According to r2SCAN, Mg3SbP (R3c) has a mean atomic volume of 23.4 Å^3/atom.
At the r2SCAN+rVV10 level, OsSb2O7 (P21/c) shows a mean atomic volume of 11.2 Å^3/atom.